DFT results

short-circuited Rh(111)/Hf0.5Zr0.5O2(111)/Rh(111) capacitor with the film in the ferroelectric Pca2_1 phase, 6 cation planes thick, ordered alloy, fcc Rh strained to fit the film, abrupt single-domain model, polarization counted from cubic fluorite, polarized from bottom to top, with one O vacancy just under cation plane 3 from the bottom (by its place in the cubic fluorite), on a site that is fourfold in the bulk, one per 45 Å², neutral cell by spin-polarized r²SCAN+rVV10 on geometries relaxed without spin (remark: not checked against measurements) => vacancy formation energy (relative to O2 at 0 K, uncorrected) 6.40 eV
MFM capacitor at V = 0 (film: Pca21 Hf0.5Zr0.5O2 (001), both electrodes: Pt (110)), 8 cation planes thick, ordered alloy, fcc Pt strained to fit the film, abrupt single-domain model, polarization counted from cubic fluorite, polarized from bottom to top, with one O vacancy in the outermost layer at the bottom interface, one per 79 Å², neutral cell by PBEsol with a finer k-mesh on r²SCAN+rVV10 geometries (remark: not checked against measurements; the electrode is strained by up to 5.7%; an electrode reconstructed) => vacancy formation energy (relative to O2 at 0 K, uncorrected) 2.49 eV
a shorted capacitor of polar (Pca21) Hf0.5Zr0.5O2 (001) between Ti-ended TiN(111) electrodes, 8 cation planes thick, ordered alloy, rock-salt TiN strained to fit the film, abrupt single-domain model, polarization counted from cubic fluorite, polarized from bottom to top, with one O vacancy in the outermost layer at the bottom interface, one per 79 Å², neutral cell by LDA on r²SCAN+rVV10 geometries (remark: not checked against measurements; the film became distorted at an interface) => vacancy formation energy (relative to O2 at 0 K, uncorrected) 6.03 eV
MFM capacitor at V = 0 (film: Pca21 ZrO2 (111), both electrodes: Ru (0001)), 6 cation planes thick, hcp Ru strained to fit the film, abrupt single-domain model, polarization counted from cubic fluorite, polarized from bottom to top, with one O vacancy in the outermost layer at the top interface, one per 46 Å², neutral cell by PBEsol on r²SCAN+rVV10 geometries (remark: not checked against measurements) => vacancy formation energy (relative to O2 at 0 K, uncorrected) 3.76 eV